rev-vdW-DF2 predicts that the reaction Ir(EtCp)(chd)* → Ir(cyclo[C(CHCH3)CHCHCHCH])(chd)* + H* on Ir(211) precovered with 7.7 NH per nm² (1.82 nm² cell, chd: 1,3-cyclohexadiene) (remark: this method missed its lab check on clean surfaces' barriers; it binds differently on the clean surface; the clean surface's value is doubtful) has a ΔΔE_TS (covered − clean, each vs. gas phase) of 3.75 eV.
rev-vdW-DF2 predicts that the elementary step CCHCH2CCCHCHC* → CCH2CHC* + CCHCHC* on Rh(211) at an O precoverage of 5.6 nm⁻² (1.07 nm² cell) (remark: this method missed its lab check on clean surfaces' barriers; the barrier may be too high, as the path starts above the reactants' lowest state; the saddle has no imaginary mode on a rigid slab; the surface itself rearranges; the layer rearranges into a higher form than its reference, and a lower one may exist; the search may have missed a lower arrangement of the layer) has a ΔΔE_TS (covered − clean, each vs. gas phase) of 1.37 eV.
RPBE//rev-vdW-DF2 gives the reaction Ru(C6H6)(chd)* → Ru(cyclo[CCHCHCHCHCH])(chd)* + H* on Ru(0001) precovered with 7.5 CO per nm² (1.59 nm² cell, chd: 1,3-cyclohexadiene) (remark: the clean surface's cell may differ in width) a ΔΔE_TS (covered − clean, each vs. gas phase) of 1.23 eV.
RPBE//rev-vdW-DF2 gives the reaction NiCp(NO)* → Ni(Cp)* + NO* on Si-terminated NiSi2(111) precovered with 5.2 CH3 per nm² (1.15 nm² cell) (remark: it binds differently on the clean surface) a ΔΔE_TS (covered − clean, each vs. gas phase) of 1.04 eV.